Calculated properties

| Compound | Space group | Theory | Interband part of Im ε(ω) at a photon energy of 3 eV | Interband part of Im ε(ω) at a photon energy of 5 eV |
|---|---|---|---|---|
| HfNb2 | I4/mmm | r2SCAN meta-GGA | 15 | 15 |